DFT results

Cs2 Li1 Mn1 O4 [Cmc2₁], Cl on the O site (ClO) (site 2 of 3), substituted fraction x = 1/16 by r²SCAN+rVV10 => total spin moment ms of the cell 9 μB, maximum local spin moment 2.316 μB
Ag1 In1 Zr2 [P4/mmm], (110) surface plane, 6.6 Å thick film by DFT (r2SCAN) => mean NN distance 2.984 Å, film thickness measured between the outermost atomic centers 4.779 Å, minimum interatomic distance 2.944 Å